{"compound": "Tl₂CaCeS₄", "space_group": "P2/m, #10", "method": "HSE06", "theoretical band gap [eV]": 1.1}
{"compound": "Cu₅Mg₄Te₃O₁₈", "space_group": "C2/c, #15", "method": "r2SCAN+U", "distance between the nearest tellurium and oxygen atoms [angstrom]": 1.90, "distance between the nearest copper and oxygen atoms [angstrom]": 1.92, "distance between the nearest magnesium and oxygen atoms [angstrom]": 1.94}
{"compound": "Mg₂Pd₅Sb", "space_group": "Pbam, #55", "method": "r2SCAN", "distance between the nearest palladium and antimony atoms [angstrom]": 2.67, "distance between the nearest magnesium and palladium atoms [angstrom]": 2.68}
{"compound": "BaScPt2Zn", "space_group": "I-4m2", "method": "r2SCAN", "ρλ figure of merit along the worst transport axis [×10⁻¹⁶ Ω m²]": 21.8}
{"compound": "Pb2B5O9Br", "space_group": "Pnn2", "method": "r2SCAN", "n(Pb 6s) per atom summed over filled states": 1.9, "centroid of the occupied Pb 6s PDOS (E_VBM = 0) [eV]": -5.28, "n(Pb 6p) per atom summed over filled states": 0.9, "centroid of the occupied Pb 6p PDOS (E_VBM = 0) [eV]": -2.77, "n(B 2p) per atom summed over filled states": 1.1, "centroid of the occupied B 2p PDOS (E_VBM = 0) [eV]": -5.56}
{"compound": "Pu₃Pd₄", "space_group": "R3̄, #148", "method": "r2SCAN", "DOS(EF) (with SOC) [per eV per atom]": 0.96}
{"compound": "MnV₂O₆", "space_group": "C2/c, #15", "method": "r2SCAN+U", "hole effective density of states (Nv) at 300 K [per cm³]": 2e+20, "energy separation to the next valence band of the same spin [eV]": 0.01, "E_VBM − E_VBM(opposite spin) [eV]": 1.59}
{"compound": "C₄H₁₂CuN₁₀O₈", "space_group": "P2₁/c, #14", "method": "r2SCAN+rVV10", "enthalpy of formation [eV/atom]": -0.3}
{"compound": "CuMg₁₄AlO₁₆", "space_group": "Pmmm, #47", "method": "r2SCAN", "effective mass of electrons [m0]": 0.39}
{"compound": "Fe₄Co", "space_group": "R3̄m, #166", "method": "r2SCAN", "unscreened plasma energy of the conduction electrons [eV]": 6.10, "smallest principal value of unscreened ħω_p [eV]": 5.89, "lowest plasmon energy ħω_pl [eV]": 7.00, "LSPR quality factor −ε′/ε″ (λ = 633 nm)": 0.12, "solar absorptance of an opaque sample [%]": 38, "visible light transmittance of a 10 nm film [%]": 24}
{"compound": "Pd5PtZn4", "space_group": "P4/mmm", "method": "r2SCAN", "ρλ figure of merit along the worst transport axis [×10⁻¹⁶ Ω m²]": 12.1}
{"compound": "NaAmPO₄", "space_group": "P3m1, #156", "method": "r2SCAN", "effective mass of electrons [m0]": 0.42}
{"compound": "CsKBr₂F₂", "space_group": "I4mm, #107", "method": "r2SCAN+rVV10", "V/N [Å^3/atom]": 27}
{"compound": "La₂PtGa₇", "space_group": "P4̄m2, #115", "method": "r2SCAN", "nearest-neighbour Ga–Ga distance [angstrom]": 2.50, "distance between the nearest platinum and gallium atoms [angstrom]": 2.55, "distance between the nearest lanthanum and gallium atoms [angstrom]": 3.34}
{"compound": "Fr3ICl2", "space_group": "P-3m1", "method": "r2SCAN+rVV10", "distance between the nearest francium and chlorine atoms [angstrom]": 3.55, "distance between the nearest francium and iodine atoms [angstrom]": 3.87}
{"compound": "Pb2CoNpO8", "space_group": "Cmmm", "method": "r2SCAN", "c-axis electron effective mass [m0]": 0.82, "b-axis electron effective mass [m0]": 3.4, "electron mass parallel to the a-axis [m0]": 4.4}